Computed values

N2H4* → 2 NH2* on CH2CHCH2-precovered Ir(111) (2.9 CH2CHCH2/nm²), A = 1.03 nm² / RPBE//rev-vdW-DF2 (remark: the layer rearranges into a higher form than its reference, and a lower one may exist) / activation barrier from the adsorbed reactant 0.46 eV / reverse activation barrier from the separately adsorbed products 1.48 eV / energy of the transition state less that on the clean surface, both relative to the gas 1.08 eV